| Compound | Space group | Theory | Result |
|---|---|---|---|
| Ni7InSb2 | I4/mmm | r2SCAN | shortest Ni–Sb distance 2.52 Å; shortest Ni–In distance 2.61 Å; first-neighbor distance r(Ni–Ni) 2.61 Å |
| Nb2VIr9 | P4/mmm | r2SCAN | first-neighbor distance r(Ir–Ir) 2.69 Å; shortest V–Ir distance 2.69 Å; shortest Nb–Ir distance 2.74 Å |